GGA-PBEsol predicts that Ni6Mn (space group C2/m) (at the lattice parameters of MnFe6) has a mean distance to the nearest neighbour of 2.394 Å and a mean distance from the Ni site to its 12 nearest neighbours of 2.418 Å. r²SCAN+rVV10 predicts that Pt2TiSe5Te (space group Cm) (at the lattice parameters of ZrPt2Se5Te) has a mean distance to the nearest neighbour of 2.522 Å and a mean distance from the Ti site to its 8 nearest neighbours of 2.808 Å. r²SCAN predicts that Ga2AgTa (space group P4/mmm) (at the lattice parameters of TaCuGa2) has a mean distance to the nearest neighbour of 2.726 Å and a mean distance from the Ag site to its 12 nearest neighbours of 2.743 Å. r²SCAN predicts that Al3Ni2Ru4Ti2Si (space group I4mm) (biaxially strained by -3% in the (001) plane, cell otherwise fixed) has a mean distance to the nearest neighbour of 2.490 Å, a shortest distance from Al to its first shell of neighbours of 2.470 Å and a longest distance from Al to its first shell of neighbours of 3.008 Å. r²SCAN+rVV10 gives PdTe2O6F2 (space group P-3) (remark: doubtful: two programs disagree under rev-vdW-DF2) a mean distance to the nearest neighbour of 1.979 Å and a mean distance from the Pd site to its 6 nearest neighbours of 2.020 Å. r²SCAN predicts that AlIrTiCa (space group P4/nmm) (biaxially strained by -1.5% in the (110) plane, cell otherwise fixed) has a mean distance to the nearest neighbour of 2.729 Å, a shortest distance from Ti to its first shell of neighbours of 2.703 Å and a longest distance from Ti to its first shell of neighbours of 2.837 Å. r²SCAN predicts that Sn4Se5 (space group I4/m) (+3% shear strain between [100] and [001]) has a mean distance to the nearest neighbour of 2.807 Å, a shortest distance from Sn to its first shell of neighbours of 2.801 Å and a longest distance from Sn to its first shell of neighbours of 3.003 Å. r²SCAN gives BaAg2Si (space group R3m) (on the lattice of BaCu2Si) a mean distance to the nearest neighbour of 2.675 Å and a mean distance from the Ag site to its 6 nearest neighbours of 2.607 Å. r²SCAN predicts that MoCu3S4 (space group P-43m) (on the lattice of MoCu3Se4) has a mean distance to the nearest neighbour of 2.317 Å and a mean distance from the S site to its 4 nearest neighbours of 2.356 Å. r²SCAN predicts that ordered Ba0.5Ca0.5TiO3 (space group Cm) (at the lattice parameters of BaSrTi2O6) has a mean distance to the nearest neighbour of 2.030 Å and a mean distance from the Ca site to its 12 nearest neighbours of 2.767 Å. GGA-PBEsol predicts that Ce2AgAuSi2 (space group P3m1) (-4.5% uniaxial strain along [1-100], other dimensions held) has a mean distance to the nearest neighbour of 2.628 Å, a shortest distance from Au to its first shell of neighbours of 2.417 Å and a longest distance from Au to its first shell of neighbours of 2.454 Å. r²SCAN predicts that a nanosheet of ordered NbS1.5Te0.5 (+1.6% uniaxial strain along the shortest lattice vector, other dimensions fixed) has a mean distance to the nearest neighbour of 2.529 Å, a height between the outermost atoms of 3.475 Å, a shortest distance from S to its first shell of neighbours of 2.459 Å and a longest distance from S to its first shell of neighbours of 2.492 Å.